First-principles data

* La₂NiTiO₆ [P2₁/c, monoclinic]: WC (remark: doubtful: it includes the strain energy of another functional's geometry) energy of formation -3.04 eV per atom
* SrGaP [Pnma], (100) surface, 10.8 Å film: PBEsol (remark: doubtful) work function 3.70 eV
* CaRuPtSi2 [I-4m2], neutral Ca interstitial, 25-atom cell, from the pure elements: PBEsol defect formation energy 4.91 eV
* Pt₃AgCu₂Al₂ [Pmmm, orthorhombic], neutral antisite Al on the Cu sublattice, 32-atom simulation cell, with respect to the elemental phases: BEEF-vdW (remark: doubtful: it includes the strain energy of another functional's geometry) defect formation energy -0.75 eV
* Sc₆SnSe₅ [C2/m, monoclinic], In-for-Sc substitution (site 1 of 2), 1-in-24 replacement: PBEsol substitution energy 2.71 eV
* Co3Ni [I4/mmm], (100) surface, 7.0 Å film: r2SCAN net moment 1.62 μB per atom
* Ag₃Te [I4/mmm, tetragonal], (100) surface plane, slab thickness = 6.4 Å: PBEsol surface energy 0.67 J/m²
* Ti₅In₄ [I4/mmm, tetragonal], (110) surface plane, slab thickness = 7.1 Å: HSE06 density of states within about 0.2 eV of the Fermi level 0.689 states/eV per atom
* Au₅Cu₄ [I4/mmm, tetragonal], (001) surface plane, slab thickness = 7.3 Å: r2SCAN+SOC work function 4.70 eV
* BaPdP [I41md], (100) surface, 4.4 Å film: MACE-MPA-0 (machine-learned potential) surface energy 0.68 J/m²
* ScInAl, thin (112̄0)-oriented layer, thickness ≈ 14 Å, Cd substituted for the outermost Al: LDA work function 4.57 eV
* KLi₂LuSb₂ [P3̄m1, trigonal], Sr-for-Lu substitution, 1-in-4 replacement: r2SCAN lattice constant a 4.710 Å, lattice constant c 8.558 Å, mean distance from the doped site to its 12 nearest neighbours 3.258 Å, change in volume per atom 2.512 %
* RuInO₄ [P2/c, monoclinic]: HSE06 (remark: not the ground state) volume 11.6 Å³ per atom
* TiW [R3, rhombohedral], neutral interstitial O, simulation box of 32 atoms: r2SCAN+D3(BJ)-ATM (remark: doubtful: the average over energy may be far from the value at the Fermi level itself, and can even change the other way) density of states within about 0.4 eV of the Fermi level 0.921 states/eV per atom
* MgRh₂Al [Fm3̄m, cubic], neutral interstitial O, simulation box of 32 atoms: PBEsol density of states within about 0.4 eV of the Fermi level 0.294 states/eV per atom
* LiLa₂FeO₆ [R3̄, rhombohedral], Y-for-La substitution, 1-in-8 replacement: MS0 (remark: not the ground state) net spin moment of the cell 12 μB, largest spin moment on one atom 2.361 μB
* ordered FrNa₀.₅Li₁.₅P [Pm, monoclinic]: PET-MAD-S 1.6 (machine-learned potential) bulk modulus 21 GPa
* LaNi3Zn2 [Cmcm], (110) surface, 18.4 Å film: PBEsol work function 3.59 eV
* Na₂Cu₂CrTe₄ [C2/m, monoclinic], (010) surface plane, slab thickness = 7.9 Å: r2SCAN+rVV10 surface energy 0.58 J/m²
* In₂Ga₂N₃As [R3m, rhombohedral], (112̄0) surface plane, slab thickness = 3.5 Å: r2SCAN+D3(BJ)-ATM (remark: doubtful: it includes the strain energy of another functional's geometry) surface energy 0.81 J/m²
* CaHgSn [P6₃mc, hexagonal], (101̄0) surface plane, slab thickness = 8.3 Å: PET-OMat-S (machine-learned potential) surface energy 0.76 J/m²
* alpha-NiMoO₄: HSE06 (remark: doubtful: it includes the strain energy of another functional's geometry) energy of formation -1.81 eV per atom [experimental value: formation enthalpy = -251.3 kcal/mol, or -1.816 eV/atom (298 K)]
* InSbSe, Te substituting for Sb (site 2 of 2) in a sheet, 1 in 12: HSE06 calculated widest gap near the Fermi level 1.844 eV, calculated gap between filled and empty levels 0.000 eV
* Ba4GeTeBr2 [P2/m]: SCAN (remark: doubtful: the gap is so narrow that the bands may be crossed or inverted) calculated band gap 0.06 eV